Calculated properties

DFT (r2SCAN) gives triclinic RuSi3 (space group P1) a net moment of 0.00 μB/atom.
DFT (r2SCAN) gives CoAlS3 (space group Pnma) a volume of 18.8 Å³/atom.